DFT results

In6AlAs2Sb5 in Cm / SevenNet-0 (machine-learned potential) / lowest Γ-point phonon frequency excluding acoustic modes (imaginary reported as negative) 34.59 cm^-1
intermetallic PaRu2In in Fm-3m, -0.8% biaxial strain in the (001) plane / PET-MAD-S 1.6 (machine-learned potential) / lowest Γ-point phonon frequency excluding acoustic modes (imaginary reported as negative) 104.6 cm^-1
intermetallic TiZn2Al5 in C2/m / MACE-MPA-0 (machine-learned potential) (remark: doubtful) / lowest Γ-point phonon frequency excluding acoustic modes (imaginary reported as negative) 91.01 cm^-1
InGeP in P3m1 / PET-OMat-S (machine-learned potential) / lowest Γ-point phonon frequency excluding acoustic modes (imaginary reported as negative) 47.42 cm^-1
barium tantalum phosphide (BaTaP2) in R-3m / HSE06 / lowest Γ-point phonon frequency excluding acoustic modes (imaginary reported as negative) 78.96 cm^-1
intermetallic Ru3Co3Ni in I4mm / MACE-MPA-0 (machine-learned potential) / lowest Γ-point phonon frequency excluding acoustic modes (imaginary reported as negative) 82.34 cm^-1
ordered Zr0.25Hf0.75N in Cmmm / MACE-MPA-0 (machine-learned potential) / lowest Γ-point phonon frequency excluding acoustic modes (imaginary reported as negative) 82.20 cm^-1
C2H6Cd in P2_1/c, at 4 GPa / HSE06+D3(BJ) / lowest Γ-point phonon frequency excluding acoustic modes (imaginary reported as negative) 39.20 cm^-1
silver manganese vanadium sulfide (Ag3Mn3VS8) in R-3m / PBEsol / lowest Γ-point phonon frequency excluding acoustic modes (imaginary reported as negative) 32.88 cm^-1
scandium copper silver oxide (Sc2CuAgO4) in P-6m2 / PBEsol / lowest Γ-point phonon frequency excluding acoustic modes (imaginary reported as negative) 49.91 cm^-1 / mean clamped-ion dielectric constant 6.095 / polarization-averaged long-wavelength refractive index 2.469 / optical anisotropy Δn (n_e − n_o) -0.133
Na2CdSnSSe3 in Cm / r2SCAN / lowest Γ-point phonon frequency excluding acoustic modes (imaginary reported as negative) 43.74 cm^-1
aluminum ruthenium oxide (AlRuO3) in Pm-3m / MACE-MPA-0 (machine-learned potential) / lowest Γ-point phonon frequency excluding acoustic modes (imaginary reported as negative) -283.8 cm^-1